DFT results

At the harmonic transition-state theory on RPBE//rev-vdW-DF2 level, the reaction Rh(EtCp)(chd)* → Rh(cyclo[C(CHCH3)CHCHCHCH])(chd)* + H* on Rh(111) precovered with 10.2 H per nm² (1.57 nm² cell, chd: 1,3-cyclohexadiene) (remark: any barrier to entering the layer is left out; may be too fast, as any rise to the separated fragments isn't counted) shows a log10 of the reaction probability per collision from the gas (300 °C, if the layer doesn't block it) of -15.8.
At the harmonic transition-state theory on r²SCAN+rVV10//rev-vdW-DF2 level, the reaction AlH3(N(CH3)3)* → AlH3* + N(CH3)3* on Al-terminated θ-CuAl2(001) precovered with 2.2 acac per nm² (1.83 nm² cell, acac: acetylacetonate) (remark: the same calculation in rev-vdW-DF2 missed its lab check on clean surfaces' barriers; the layer has a lower arrangement that the search missed; the surface itself rearranges; the layer rearranges into a higher form than its reference, and a lower one may exist; only an estimate, as no saddle converged; may be too fast, as any rise to the separated fragments isn't counted) shows a log10 of the reaction probability per collision from the gas (300 °C, if the layer doesn't block it) of -1.1.
According to harmonic transition-state theory on rev-vdW-DF2, the AlH(CH3)2* fragmentation step giving AlH(CH3)* + CH3* on a RhAl(110) slab with an Al/Rh mixed termination (remark: this method missed its lab check on barriers; only an estimate, as no saddle converged) has a log10 of the reaction probability per collision from the gas (300 °C) of 0.0.
According to harmonic transition-state theory on optB88-vdW//rev-vdW-DF2, the reaction MoO2Cl2* → MoO2Cl* + Cl* on Mo(321) precovered with 10.8 H per nm² (1.11 nm² cell) (remark: the same calculation in rev-vdW-DF2 missed its lab check on clean surfaces' barriers; the layer rearranges into a higher form than its reference, and a lower one may exist; may be too fast, as any rise to the separated fragments isn't counted) has a log10 of the reaction probability per collision from the gas (300 °C, if the layer doesn't block it) of 0.0.
According to harmonic transition-state theory on optB88-vdW//rev-vdW-DF2, the transfer of one hydrogen atom from SiH2Cl2* to the surface, leaving SiHCl2*, on Co/Si-terminated CoSi(100) at an initial coverage of 20.5 Co* per nm² (cell cross-section 1.17 nm^2) (remark: the same calculation in rev-vdW-DF2 missed its lab check on clean surfaces' barriers; the saddle is mainly another motion than the bond's breaking; further bonds break past the saddle) has a log10 of the reaction probability per collision from the gas (300 °C) of 0.0.
At the harmonic transition-state theory on r²SCAN+rVV10//rev-vdW-DF2 level, the reaction Ru(C6H6)(chd)* → Ru(cyclo[CH2CHCHCHCHCH])(C6H6)* + H* on Ru(0001) precovered with 5.0 O per nm² (1.59 nm² cell, chd: 1,3-cyclohexadiene) (remark: the same calculation in rev-vdW-DF2 missed its lab check on clean surfaces' barriers; any barrier to entering the layer is left out; may be too fast, as any rise to the separated fragments isn't counted) shows a log10 of the reaction probability per collision from the gas (300 °C, if the layer doesn't block it) of -0.1.
At the harmonic transition-state theory on rev-vdW-DF2 level, the reaction AlH3(N(CH3)3)* → AlH2(N(CH3)3)* + H* on Al-terminated RuAl(100) precovered with 14.9 Al per nm² (1.07 nm² cell) (remark: this method missed its lab check on clean surfaces' barriers; the layer is metastable; may be too fast, as any rise to the separated fragments isn't counted) shows a log10 of the reaction probability per collision from the gas (300 °C) of 0.0.
According to harmonic transition-state theory on rev-vdW-DF2, the reaction TiCpCl3* → Ti(cyclo[CCHCHCHCH])Cl3* + H* on Si-terminated C54-TiSi2(111) precovered with 8.8 Cl per nm² (cell cross-section 1.36 nm^2) (remark: this method missed its lab check on clean surfaces' barriers; the barrier may be too high, as the path starts above the reactants' lowest state; the surface itself rearranges; counts from the reactant's rearranged layer; the top may be too high, as its layer is in a higher form than the reactant's; the search may have missed a lower arrangement of the layer; may include a further rebuilding of the surface; may be too fast, as any rise to the separated fragments isn't counted) has a log10 of the reaction probability per collision from the gas (300 °C, if the layer doesn't block it) of -20.6.